Calculated properties

Q: What does rev-vdW-DF2//r²SCAN+rVV10 give for CoCp2 adsorbed on bare Si0.5Ge0.5(100), with buckled dimers (p(2×2)) (coverage 0.82 per nm², intact) (remark: the same calculation in r2SCAN+rVV10 missed its lab check; partly dissociated, with a bond stretched by over 18%; one random arrangement of the alloy)?
A: The adsorption energy E_ads (negative = exothermic) is -1.58 eV.

Task: estimate the transition-state theory on RPBE//r²SCAN+rVV10 result for the etch step (*Ge)2(*GeH)GeF + HCl(g) → (*Ge)(*GeH)GeClF + *GeH (HCl breaking the Ge-Ge back bond) on (2×1) Ge(100) with one hydrogen atom chemisorbed on each atom of the surface dimers (1.28 nm² cell) (remark: r2SCAN+rVV10 missed its lab check on barriers).
Answer: log10 of the reaction rate per free site in s⁻¹ from the gas phase at 1 Torr and 25 °C -25.7, log10 of the reaction rate per free site in s⁻¹ from the gas phase at 1 Torr and 250 °C -13.3 and log10 of the reaction rate per free site in s⁻¹ from the gas phase at 1 Torr and 600 °C -6.6

Q: What does ωB97M-V//ωB97X-D3(BJ) give for the gas-phase dissociative ionization e⁻ + AlCl2(OSiMe3) → AlCl(OSiMe3) + Cl⁺ + 2 e⁻ (remark: not checked against measurements)?
A: The thermodynamic energy threshold E_thr at 0 K is 18.10 eV.

Task: estimate the unimolecular rate theory on CCSD(T)//PBE0-D3(BJ) result for gaseous SiCl3I (10 Pa in 100 Pa of N2) (remark: the same calculation in ωB97M-V missed its lab check on main-group rates).
Answer: upper bound on the total one-step unimolecular decomposition rate constant, as log10(k/s⁻¹), at 100 °C -25.6, upper bound on the total one-step unimolecular decomposition rate constant, as log10(k/s⁻¹), at 200 °C -17.1, upper bound on the total one-step unimolecular decomposition rate constant, as log10(k/s⁻¹), at 300 °C -11.8, upper bound on the total one-step unimolecular decomposition rate constant, as log10(k/s⁻¹), at 400 °C -8.1 and minimum possible temperature for the overall single-step unimolecular decomposition rate to reach 0.01 s⁻¹ 700 °C

Task: estimate the r²SCAN-D4/SMD//B3LYP-D4 result for the aqueous cleavage of the Ge-Ge bond of GeH2(GeH3)-GeH3 (a cluster model of germanium) by F⁻ with NH4⁺ (3 further explicit waters, etchant at 1 mol/L, its parts already together, direct path with no adduct) (remark: this method missed its lab check; ωB97M-V's barriers for Ge and SiGe are far above those from measured etch rates).
Answer: Δ‡G at 25 °C (greatest increase from the reactants or any preceding local minimum) 149.3 kJ/mol and decadic logarithm of the Eyring–Polanyi rate per bond in s⁻¹ at 25 °C with the pre-formed etchant complex at 1 mol dm⁻³ -13.4

Q: What does PBE0-D3(BJ) give for the gas-phase reaction SiMe3(NEtMe) → SiMe3 + NEtMe (remark: not checked against measurements)?
A: The bond dissociation enthalpy at 298 K is 371.4 kJ/mol and the reaction entropy at a temperature of 298 K and a pressure of 1 bar is 190 J/(mol K).

Q: What does PBEsol on rescaled r²SCAN geometries give for F trapped at a vacancy in Cu (space group Fm-3m) (vacancies in equilibrium, under 1 bar of F2, if no compound forms) (remark: not checked against measurements; it has a very soft mode at the vacancy, so its vibrations are rough; beyond the dilute limit, so only a formal value)?
A: The log10 of the fluorine solubility (atoms per host atom) at 100 °C is 2.8, the log10 of the fluorine solubility (atoms per host atom) at 400 °C is 0.7 and the log10 of the fluorine solubility (atoms per host atom) at 800 °C is -0.1.

Task: estimate the PBEsol on r²SCAN+rVV10 geometries result for anatase TiO2 with 4 Al for Ti and 2 O vacancies in 16 formula units (lowest arrangement found, stress-free, space group P-1, the ideal anatase cell's axes a ≤ b) (remark: this method missed its lab check; a lower form of the anatase cell exists).
Answer: optical relative permittivity parallel to a 5.27, ε_∞ along b 5.16 and optical permittivity ε_∞ along c 5.22

Task: estimate the DD-PBE0 on HSE06 geometries result for a substitutional fluorine impurity at the carbon site adjacent to a carbon-site vacancy in 4H-CSi (4H polytype, charge +2, spin 1/2, on the quasi-cubic site of C and the quasi-cubic site of C, about C1 symmetry, nucleus: Si with 4 C at 1.88 to 1.89 Å, 6.26 Å from the atom with the most spin) (remark: the isotropic part lacks core polarization).
Answer: isotropic HFCC of ²⁹Si -15.4 MHz and anisotropic ²⁹Si hyperfine constant b (A∥ = a + 2b) -2.31 MHz

Q: What does r²SCAN+rVV10 give for the etch step (*O)2Si(OH)2 + HF(g) + H2O(g) → (*O)SiF(OH)2 + *OH + H2O(g) (HF breaking the Si-O back bond, with H2O as the proton's relay) on amorphous SiO2 with an OH coverage of 4.1 nm⁻² (at a site where one Si atom starts bonded to O at 1.60, O at 1.63, O at 1.64, O at 1.64 Å, 1.45 nm² cell) (remark: one patch of a glass that a learned potential made; one site of one small amorphous model; the surface is metastable, as it has a lower form)?
A: The r(Si-F) at the TS, bond formed is 1.90 Å, the O-H distance at the transition state (a bond that the reaction forms, shorter of two) is 1.03 Å, the O-H distance at the transition state (a bond that the reaction forms, longer of two) is 1.71 Å, the F-H separation at the saddle point (bond broken in the reaction) is 1.49 Å, the O-H separation at the saddle point (bond broken in the reaction) is 1.00 Å and the Si-O separation at the saddle point (bond broken in the reaction) is 1.69 Å.

Task: estimate the DFT-PBEsol result for anatase TiO2:Sr (1 Sr replacing Ti, 1 O vacancy, 16-formula-unit cell) (lowest arrangement found, stress-free, space group Pm, the ideal anatase cell's axes a ≤ b) (remark: not checked against measurements; the cell is polar, so this may be a frozen ferroelectric's response; includes local shifts around the defects).
Answer: ionic polarisation (point-charge model, formal valences) 6.7 μC/cm²

Task: estimate the DFT-HSE06 result for a nitrogen-site vacancy adjacent to an interstitial hydrogen atom in hexagonal BN (at the measured lattice, charge +1, spin 1/2, about Cs symmetry) (remark: this charge is never the stable one).
Answer: total spin population on the B atoms 0.74 electrons, total spin population on the H atoms 0.13 electrons and total spin population on the N atoms 0.13 electrons

Task: estimate the r²SCAN on HSE06 geometries result for a substitutional hafnium impurity at the silicon site in β-N4Si3 (charge -1, spin 1/2, about Cs symmetry, nucleus: Si with 4 N at 1.67 to 1.74 Å, 3.24 Å from the atom with the most spin).
Answer: Voronoi spin population of the atom 0.003 electrons

Task: estimate the LAK on r²SCAN geometries result for Ge-doped β-Ga2O3 (C2/m, 2.5% of Ga sites substituted, 9.5×10²⁰ cm⁻³) (periodic array of neutral dopants, site beside 4 O, at the undoped r2SCAN lattice, site symmetry m, no spin-orbit coupling) (remark: the same calculation in HSE06 missed its lab check; another form is close in energy, and other methods may prefer it).
Answer: computed doping-induced change in the separation of the host-like conduction and valence band edges -0.069 eV

Q: What does DFT-PBEsol give for anti-site disordering in Al2Ca (space group Fd-3m) (long-range order parameter 0.01, where 1 is ordered and 0 random) (remark: the lattice partly rebuilt itself on relaxing; a cell changed shape, which a film might not allow)?
A: The ρ is 2.25 g/cm3 and the volumetric strain with respect to the ideal crystal with an equal number of sites (error bar of at least 0.5 percentage points) is 11.0 %.

Task: estimate the ωB97M-V//ωB97X-D3(BJ) result for the gas-phase dissociative ionization e⁻ + VCp → V⁺ + Cp + 2 e⁻ (remark: not checked against measurements; unsure, as CCSD(T) disagrees).
Answer: thermodynamic energy threshold E_thr at 0 K 10.03 eV